KCsS in #216 by PET-OMAD-S+D3(BJ) (machine-learned potential) → G_VRH 4.13 GPa, E_Hill 11.53 GPa, second-order elastic constant C11 29.00 GPa, second-order elastic constant C12 13.18 GPa, second-order elastic constant C44 2.59 GPa
SnZrBa₂O₆ in #123 by SevenNet-l3i5 (machine-learned potential) → G_VRH 88.76 GPa, E_Hill 221.7 GPa, second-order elastic constant C11 267.1 GPa, second-order elastic constant C12 98.64 GPa, second-order elastic constant C13 81.34 GPa, second-order elastic constant C33 268.1 GPa
wurtzite gallium antimonide in #186 by MACE-MPA-0 (machine-learned potential) → G_VRH 26.51 GPa, E_Hill 67.51 GPa, second-order elastic constant C11 86.04 GPa, second-order elastic constant C12 35.66 GPa, second-order elastic constant C13 24.98 GPa, second-order elastic constant C33 103.7 GPa [lab value: GaSb (F-43m): Young's modulus = 85 GPa (polycrystal, 298 K); GaSb (phase not stated): shear modulus = 34.2 GPa (isotropic average)]
Ga₇Mo in #225 by PET-OMat-S (machine-learned potential) → G_VRH 7.13 GPa, E_Hill 20.83 GPa, second-order elastic constant C11 120.5 GPa, second-order elastic constant C12 71.38 GPa, second-order elastic constant C44 2.03 GPa, Poisson's ratio (Voigt–Reuss–Hill average) 0.460
HgCdSe₂ in #160 by Stillinger-Weber (force field) → G_VRH 24.60 GPa, E_Hill 63.84 GPa, relative total energy (P3m1 phase taken as zero) 0.00 meV/atom, Poisson's ratio (Voigt–Reuss–Hill average) 0.298, longitudinal wave velocity of the polycrystalline aggregate 3.491 km/s, transverse wave speed cT in a polycrystalline solid 1.874 km/s
CuMnTe₂ in #123 by PET-OMat-S (machine-learned potential) → G_VRH 19.74 GPa, E_Hill 52.91 GPa, second-order elastic constant C11 84.40 GPa, second-order elastic constant C12 48.73 GPa, second-order elastic constant C13 28.95 GPa, second-order elastic constant C33 113.8 GPa
GaAl4P5 in Imm2 by MACE-MPA-0+D3(BJ) (machine-learned potential) → G_VRH 43.02 GPa, E_Hill 112.6 GPa, Poisson's ratio (Voigt–Reuss–Hill average) 0.309, Vickers hardness HV from an empirical formula 6.496 GPa, longitudinal wave velocity of the polycrystalline aggregate 7.537 km/s, transverse wave speed cT in a polycrystalline solid 3.964 km/s
Mo₂NbCN₂ in #156 by SevenNet-0 (machine-learned potential) → G_VRH 106.3 GPa, E_Hill 285.8 GPa, second-order elastic constant C11 432.3 GPa, second-order elastic constant C12 259.9 GPa, second-order elastic constant C13 184.8 GPa, second-order elastic constant C33 647.4 GPa
zinc-blende AlAs in F-43m by PET-MAD-S 1.6 (machine-learned potential) → G_VRH 40.01 GPa, E_Hill 100.4 GPa, relative total energy (P63/mmc phase taken as zero) -322.4 meV/atom [lab value: shear modulus = 42.4 GPa, Young's modulus = 116 GPa]
CsCl-type HgMn in #221 by PET-OMat-S (machine-learned potential) (remark: not the ground state) → G_VRH 19.80 GPa, E_Hill 54.90 GPa, second-order elastic constant C11 87.65 GPa, second-order elastic constant C12 77.16 GPa, second-order elastic constant C44 43.96 GPa, Poisson's ratio (Voigt–Reuss–Hill average) 0.387
Zn₅SSe₂Te₂ in #160 by Stillinger-Weber (force field) → G_VRH 35.42 GPa, E_Hill 93.54 GPa, second-order elastic constant C11 154.7 GPa, second-order elastic constant C12 72.63 GPa, second-order elastic constant C13 53.65 GPa, second-order elastic constant C33 122.8 GPa
lime (calcium oxide) by PET-MAD-S 1.6 (machine-learned potential) → G_VRH 77.94 GPa, E_Hill 188.5 GPa, second-order elastic constant C11 218.1 GPa, second-order elastic constant C12 53.15 GPa, second-order elastic constant C44 75.06 GPa, Poisson's ratio (Voigt–Reuss–Hill average) 0.209 [lab value: shear modulus = 81.2 GPa (lime, 298 K), Young's modulus = 181 GPa (polycrystal, 273 K), C11 = 223 GPa (NaCl type, single crystal, 298 K, adiabatic), C12 = 60 GPa, C44 = 81 GPa (NaCl type, single crystal, 298 K, adiabatic), Poisson's ratio = 0.218 (rock salt, single crystal, 298 K, Hill average from single-crystal constants, ultrasonic pulse)]